Computed values

rev-vdW-DF2//r2SCAN+rVV10 predicts that the reaction Cl* + MoOCl4 → MoOCl5* (bound by one of its O in the place of that Cl) on α-cristobalite SiO2(101) with 4.9 Cl per nm² (1.63 nm² cell) (remark: r2SCAN+rVV10 missed its lab check on barriers) has an activation barrier (from the adsorbed state) of 1.33 eV and a transition-state energy (relative to the separated reactants) of 0.92 eV.

optB88-vdW//r2SCAN+rVV10 predicts that the reaction Hf(NMe2)4 → C8H23HfN4* + H* (by C-H scission; Hf(NMe2)4 = tetrakis(dimethylamido)hafnium) on bare Ru(10-10) (0.92 nm² cell) (remark: not checked against measurements; its electronic state is in doubt; r2SCAN+rVV10's magnetism here may be an artefact) has a reaction energy (from the separated reactants to the adsorbed products) of -4.52 eV.

HSE06-D3(BJ)//r2SCAN+rVV10 gives the reaction Mo(C6H6)2 → C12H11Mo* + H* (by C-H scission, and then H2O leaves to the gas, taking the surface's OH with it) on amorphous MoO3, OH coverage 4.1 nm⁻² (native MoOx model) (1.46 nm² cell) (remark: r2SCAN+rVV10 missed its lab check on barriers; a higher saddle may lie on the way; a lower path may exist; a structure isn't fully relaxed; its electronic state is in doubt; one patch of a glass that a learned potential made; other bonds change too; the path was followed in a higher electronic state) an activation barrier (from the adsorbed state) of 0.60 eV and a transition-state energy (relative to the separated reactants) of -1.64 eV.

r2SCAN+rVV10 predicts that the reaction [C3H3N2]* + Ru(tmm)(CO)3 → [C3H3N2]Ru(tmm)(CO)2* + CO (Ru(tmm)(CO)3 = tricarbonyl(trimethylenemethane)ruthenium) at a full inhibitor layer of imidazole (bound by imidazole → C3H3N2* + ½ H2; 3.9 per nm²) on TiN(100) (clean surface) (1.78 nm² cell) (remark: not checked against measurements; other bonds change too) has a reaction energy (from the separated reactants to the adsorbed products) of 0.14 eV and a reaction energy (from the separated reactants to the separated products) of 0.10 eV.

transition-state theory on r2SCAN+rVV10 gives the reaction MoCl5 → MoCl4* + Cl* on bare β-Mo2N(001) (1.44 nm² cell, gas at 10 Pa) (remark: this method missed its lab check on sticking probabilities; its electronic state is in doubt; r2SCAN+rVV10's magnetism here may be an artefact; the slab has a lower form) a log10 of the reverse rate constant in s⁻¹ (250 °C) of 4.6.

r2SCAN+rVV10 gives MoO2Cl2 adsorbed on a full inhibitor layer of (dimethylamino)dimethyl(3,3,3-trifluoropropyl)silane (bound by SiMe2(C2H4CF3)(NMe2) + H* → SiC5H10F3* + C2H7N; 1.8 per nm²), less one molecule per cell, on amorphous Al2O3 with 7.2×10¹⁴ OH/cm² (1.11 nm² cell) (remark: one patch of a glass that a learned potential made; the slab has a lower form) a shortest distance from the molecule's O to the surface's H of 1.79 Å, a shortest distance from the molecule's Mo to the surface's O of 2.11 Å, a height of the precursor's Mo above the undisturbed layer's top heavy atom of -1.6 Å and a net Bader charge of the adsorbed molecule of -0.16 e.

transition-state theory on rev-vdW-DF2//r2SCAN+rVV10 predicts that the reaction MoO2Cl2 → MoO2Cl* + Cl* at a full inhibitor layer of (dimethylamino)trimethylsilane (bound by SiMe3(NMe2) → SiC3H9* + C2H6N*; 1.1 per nm²) on molybdenum (110) surface with an ordered (2×1) oxygen adlayer in three-fold hollows at half-monolayer coverage (1.82 nm² cell, gas at 10 Pa) (remark: not checked against measurements; from a constrained structure, not a true saddle; the inhibitors move aside, over an unknown barrier; the product can fall back, so it assumes a further step that takes 1 s; with estimated vibrations) has a log10 of the net rate per site in s⁻¹, ignoring competing reactions (250 °C) of 0.2, a log10 of the net rate per site in s⁻¹, ignoring competing reactions (400 °C) of -0.1 and a log10 of the net rate per site in s⁻¹, ignoring competing reactions (550 °C) of -1.6.

transition-state theory on rev-vdW-DF2//r2SCAN+rVV10 gives the reaction [C6H6N]* + CoCp(CO)2 → C5H5* + [C6H6N]Co(CO)2 (CoCp(CO)2 = dicarbonyl(cyclopentadienyl)cobalt) at a full inhibitor layer of aniline (bound by aniline → C6H6N* + ½ H2; 5.4 per nm²) on clean Cu(111) surface (1.48 nm² cell, gas at 10 Pa) (remark: not checked against measurements; from a constrained structure, not a true saddle; the final products' energy is unknown; the top may be a constrained point on the way into the layer; with estimated vibrations) a log10 of the net rate per site in s⁻¹, ignoring competing reactions (150 °C) of -83.2, a log10 of the net rate per site in s⁻¹, ignoring competing reactions (250 °C) of -67.6 and a log10 of the net rate per site in s⁻¹, ignoring competing reactions (350 °C) of -56.9.

optB88-vdW//r2SCAN+rVV10 gives the reaction [C6H6N]* + MoO2Cl2 → Cl* + [C6H6N]MoO2Cl at a full inhibitor layer of aniline (bound by aniline + OH* → C6H6N* + H2O; 3.3 per nm²), less one molecule per cell, on hydroxylated hexagonal La2O3(0001) (10.0 OH/nm²) (1.20 nm² cell) (remark: not checked against measurements; from a constrained structure, not a true saddle; the products lie above the transition state; the slab has a lower form; the surface has many forms, and lower ones may exist) a transition-state energy (relative to the separated reactants) of -1.36 eV.

optB88-vdW//r2SCAN+rVV10 gives the reaction O-[C3H9Si]* + Y(MeCp)3 → O-Y(MeCp)2* + [C3H9Si]MeCp (Y(MeCp)3 = tris(methylcyclopentadienyl)yttrium) at a full inhibitor layer of (dimethylamino)trimethylsilane (bound by SiMe3(NMe2) + H* → SiC3H9* + C2H7N; 2.5 per nm²) on amorphous HfO2 with 6.7×10¹⁴ OH/cm² (1.19 nm² cell) (remark: not checked against measurements; from a constrained structure, not a true saddle; one patch of a glass that a learned potential made) a transition-state energy (relative to the separated reactants) of 2.55 eV and an activation barrier (from the adsorbed state) of 3.76 eV.

r2SCAN+rVV10 predicts that the reaction Ru(acac)3 → C15H20O6Ru* + H* (by C-H scission, on the surface's metal atoms; Ru(acac)3 = tris(acetylacetonato)ruthenium) on bare cubic TaN(100), distorted (1.54 nm² cell) (remark: this method missed its lab check on barriers; crowded by its periodic images; the adsorbed molecule has a nearly broken bond; the ideal slab's distortion is peculiar to this cell) has an activation barrier (from the adsorbed state) of 0.88 eV.

rev-vdW-DF2//r2SCAN+rVV10 gives the reaction Si(OH)(OtBu)3 → Si(OH)(OtBu)2* + OtBu* (Si(OH)(OtBu)3 = tris(tert-butoxy)(hydroxy)silane) at a full inhibitor layer of butanethiol (bound by BuSH → C4H9S* + ½ H2; 6.1 per nm²) on bare W(110) (1.48 nm² cell) (remark: not checked against measurements; a surface atom is drawn up, over an unknown barrier; from a constrained structure, not a true saddle) a transition-state energy (relative to the separated reactants) of 12.67 eV, an activation barrier (from the adsorbed state) of 13.22 eV and a shift of the transition-state energy by the inhibitor (inhibited less uninhibited surface, each at its best site) of 14.16 eV.

optB88-vdW//r2SCAN+rVV10 gives the reaction Mo(NMe2)3* + H2 → MoH(NMe2)2* + HNMe2 on Cu2O(100) with 5.6 bridging OH per nm² (a model of copper's native oxide), carrying the product of O-H* + Mo(NMe2)4 → O-Mo(NMe2)3* + HNMe2 (1.43 nm² cell) (remark: not checked against measurements; its electronic state is in doubt) an activation barrier (from the adsorbed state) of 1.10 eV and a transition-state energy (relative to the separated reactants) of 1.06 eV.

transition-state theory on rev-vdW-DF2//r2SCAN+rVV10 gives the reaction [C4H9O3P]H* + MoCl5 → [C4H9O3P]MoCl4* + HCl at a full inhibitor layer of butylphosphonic acid (bound by BuPO3H2 → PC4H10O3* + ½ H2; 4.8 per nm²) on clean Pt(111) surface (1.67 nm² cell, gas at 10 Pa) (remark: not checked against measurements; from a constrained structure, not a true saddle; the products lie above the transition state; with estimated vibrations) a Arrhenius activation energy of the reaction from the adsorbed state (400 °C) of 0.64 eV, a log10 of the rate constant of the reaction from the adsorbed state in s⁻¹ (400 °C) of 8.4 and a log10 of the reaction probability per collision (400 °C) of -6.4.

transition-state theory on HSE06-D3(BJ)//r2SCAN+rVV10 gives the reaction Si-H* + Ru(tmm)(CO)3 → Si-Ru(CO)3(tmm·H)* (Ru(tmm)(CO)3 = tricarbonyl(trimethylenemethane)ruthenium) on dimerized Si(100)-(2×1) surface saturated with one H atom per dimer atom (1.18 nm² cell, gas at 10 Pa) (remark: r2SCAN+rVV10 missed its lab check on sticking probabilities; from a constrained structure, not a true saddle; with estimated vibrations) a log10 of the reverse rate constant in s⁻¹ (250 °C) of -11.5 and a log10 of the reaction probability per collision (250 °C) of -14.1.

transition-state theory on r2SCAN+rVV10 gives bis(ethylcyclopentadienyl)ruthenium adsorbed on a full inhibitor layer of aniline (bound by aniline → C6H6N* + H*; 2.7 per nm²) on clean NiSi(010) facet (space group No. 62 in the Pnma setting, shortest lattice vector b) (1.13 nm² cell) (remark: not checked against measurements; the slab has a lower form; with estimated vibrations) a Arrhenius activation energy of molecular desorption (250 °C) of 0.87 eV, a log10 of the prefactor of molecular desorption in s⁻¹ (250 °C) of 18.2, a log10 of the rate constant of molecular desorption in s⁻¹ (150 °C) of 7.9, a log10 of the rate constant of molecular desorption in s⁻¹ (250 °C) of 9.9 and a log10 of the rate constant of molecular desorption in s⁻¹ (350 °C) of 11.2.

transition-state theory on optB88-vdW//r2SCAN+rVV10 gives the reaction Ru(chd)(CO)2* + H2 → Ru(chd)(CO)2(H2) (which leaves the surface) on β-Si3N4(0001) with 6.0 OH and 6.0 NH per nm², carrying the product of Ru(chd)(CO)3 → Ru(chd)(CO)2* + CO (1.50 nm² cell, gas at 10 Pa) (remark: not checked against measurements; the reference surface relaxed to a lower form; the slab has a lower form) a Arrhenius activation energy of the reaction from the adsorbed state (250 °C) of 0.44 eV, a log10 of the rate constant of the reaction from the adsorbed state in s⁻¹ (250 °C) of 8.2, a log10 of the reverse rate constant in s⁻¹ (250 °C) of 9.5, a Arrhenius activation energy of desorption of the gaseous product (250 °C) of 0.54 eV, a log10 of the rate constant of desorption of the gaseous product in s⁻¹ (250 °C) of 12.5 and a log10 of the reaction probability per collision (250 °C) of -4.7.

transition-state theory on rev-vdW-DF2//r2SCAN+rVV10 gives the reaction Ru(tmm)(CO)3 → C7H5O3Ru* + H* (by C-H scission, and then H2O leaves to the gas; Ru(tmm)(CO)3 = tricarbonyl(trimethylenemethane)ruthenium) at a full inhibitor layer of aniline (bound by aniline + OH* → C6H6N* + H2O; 3.6 per nm²), less one molecule per cell, on wurtzite CoO(0001) with 5.7 bridging OH per nm² (a model of cobalt's native oxide) (1.40 nm² cell, gas at 10 Pa) (remark: not checked against measurements; other bonds change too; this method nearly closes the oxide's gap; with estimated vibrations) a Arrhenius activation energy of desorption of the gaseous product (250 °C) of 0.46 eV and a log10 of the rate constant of desorption of the gaseous product in s⁻¹ (250 °C) of 12.3.

r2SCAN+rVV10 gives the reaction O-H* + MoO2Cl2 → O-MoOCl2(OH)* on hydroxylated rutile SnO2(110) carrying 4.7 terminal OH per nm² and 4.7 bridging OH per nm² (1.29 nm² cell) (remark: other bonds change too; sensitive to the slab's thickness) a lower bound on the transition state's imaginary frequency of 243 cm-1.

transition-state theory on r2SCAN+rVV10 gives the reaction Ru(EtCp)2 → C14H17Ru* + H* (by C-H scission, on the surface's metal atoms; Ru(EtCp)2 = bis(ethylcyclopentadienyl)ruthenium) on pristine tetragonal W2N(001) adopting the β-Mo2N structure (1.46 nm² cell, gas at 10 Pa) (remark: this method missed its lab check on sticking probabilities; crowded by its periodic images; its electronic state is in doubt; the slab has a lower form) a log10 of the reverse rate constant in s⁻¹ (250 °C) of 6.0.

r2SCAN+rVV10 gives the reaction MoO2Br* + H2 → MoHOBr(OH)* on disordered RuO2 layer on Ru(0001), with 3.8 OH per nm² (a model of ruthenium's native oxide), carrying the product of O-H* + MoO2Br2 → O-MoO2Br* + HBr (1.57 nm² cell) (remark: not checked against measurements; one patch of a glass that a learned potential made) an activation barrier (from the adsorbed state) of 1.24 eV, a transition-state energy (relative to the separated reactants) of 1.14 eV and a reaction energy (from the separated reactants to the adsorbed products) of 0.22 eV.

transition-state theory on rev-vdW-DF2//r2SCAN+rVV10 predicts that dicarbonyl(cyclopentadienyl)cobalt adsorbed on a full inhibitor layer of butanethiol (bound by BuSH → C4H9S* + ½ H2; 6.1 per nm²) on clean Co(0001) surface (1.47 nm² cell, gas at 10 Pa) (remark: not checked against measurements; with estimated vibrations) has a log10 of the equilibrium fractional coverage by the intact molecule, ignoring reactions (250 °C) of -11.1.

optB88-vdW//r2SCAN+rVV10 predicts that the reaction Ru(PhEt)(Et-chd·H)* + H2 → RuH(PhEt)(Et-chd·H)* + H* (with that H on an atom that held the fragment) on hydroxylated monoclinic ZrO2(-111), with 4.5 bridging OH per nm², carrying the product of O-H* + Ru(PhEt)(Et-chd) → O-Ru(PhEt)(Et-chd·H)* (1.33 nm² cell) (remark: not checked against measurements; a higher saddle may lie on the way; a lower path may exist; an unconfirmed saddle; the reference surface relaxed to a lower form; the surface rearranged as it relaxed) has a transition-state energy (relative to the separated reactants) of 0.94 eV.

ωB97M-V//r2SCAN+rVV10 gives the reaction N-H* + Ru(EtCp)2 → N-Ru(EtCp)* + EtCpH (Ru(EtCp)2 = bis(ethylcyclopentadienyl)ruthenium) at a full inhibitor layer of (dimethylamino)trimethylsilane (bound by SiMe3(NMe2) + H* → SiC3H9* + C2H7N; 2.5 per nm²) on amorphous Si2N2O functionalized with NH2 at 1.7/nm², OH at 3.4/nm² and NH at 3.4/nm² (1.18 nm² cell) (remark: not checked against measurements; its edge-sharing tetrahedra may be unusually reactive; one patch of a glass that a learned potential made; the slab has a lower form) a reaction energy (from the separated reactants to the adsorbed products) of 2.45 eV and a reaction energy (from the separated reactants to the separated products) of 2.84 eV.